Calculated properties

* TeSe in F-43m: hybrid DFT (HSE06) (remark: doubtful: it includes the strain energy of another functional's geometry) energy relative to the P1 structure 607.3 meV/atom